DFT results

Formula & Functional & Remark & Exchange rate per path with a surface atom at 25 °C [s⁻¹] & Exchange rate per path with a surface atom at 100 °C [s⁻¹] & Exchange rate per path with a surface atom at 250 °C [s⁻¹] & Exchange rate per path with a surface atom at 400 °C [s⁻¹] \\
\hline
a single Ta adatom on Cu(110) under 3% of biaxial compression & transition-state theory on RPBE with r2SCAN+rVV10's prefactor & not checked against measurements; the adatom is metastable, as it's lower once it enters or rearranges the surface; the adatom is partly embedded, or the surface buckles under it; the prefactor is assumed, and may be tenfold off & 1.3e+09 & 6.8e+09 & 4.6e+10 & 1.3e+11 \\